First-principles data

[LAK on r2SCAN geometries] low-density a-InGaZnO4 (ρ = 5.24 g/cm³), In atom (bonded to 5 O at 2.05 to 2.20 Å) (the lower in coupling of 2 such), defect-free, quenched sample 1 (remark: such values missed their lab check, which had only other elements; a learned potential made the glass; the sign means little, as η is near 1): quadrupole coupling C_Q of ¹¹⁵In = -236 MHz